Computed values

tetragonal ordered Mg0.25Zn0.75O (I4/mmm, tetragonal), (100) slab, 4.3 Å thick film
functional: MACE-MPA-0 (machine-learned potential)
surface energy per unit area: 0.69 J m-2